Calculated properties

We ran PBEsol on Zn5Ti4Hf (space group P4/mmm, No. 123) and found that its near-Fermi-level density of states (DOS, window half-width ≈ 0.4 eV) is 0.679 states/eV per atom.
When Ca replacing K in CdK2O2 (space group Pbcn, No. 60) (1 in 16) is calculated with AM05 (remark: doubtful: it includes the strain energy of another functional's geometry), the substitution energy E_sub is -1.5 eV.
We ran r2SCAN on Bi replacing Ge in Co7Ti4Ge6 (space group Im-3m, No. 229) (1 in 12) and found that its substitution energy E_sub is 2.6 eV.
When the (010) Cd2BeMgTe4 surface (space group Cm, No. 8) (6.6 Å film) is calculated with r2SCAN, the surface energy σ is 0.3 J/m².
When the (001) IrGe4 surface (space group Ccce, No. 68) (5.7 Å film) is calculated with PBEsol, the surface energy σ is 1.1 J/m².
When the (100) IrCaB surface (space group C2/m, No. 12) (3.5 Å film) is calculated with r2SCAN, the surface energy σ is 1.7 J/m².
When Pd2Ni2AsP (space group P4mm) is calculated with PBEsol+DMFT, the maximum long-time d-shell magnetic moment in the paramagnetic phase is 0.049 Bohr magnetons, the maximum equal-time d-shell moment is 0.989 Bohr magnetons and the mass enhancement m*/m is 1.160.
We ran r2SCAN on Rb4Sn2Te9I (space group Cm) (close pair) and found that its calculated largest energy gap near the Fermi level is 0.667 eV and its calculated energy gap between occupied and unoccupied states is 0.667 eV.